Compound, Symmetry, Case, Functional, Moment within spheres of topmost atoms (Co) [μB]
HfCoGe, Pnma, "(001) surface, ending in Co over Ge", DFT (r2SCAN), 1.81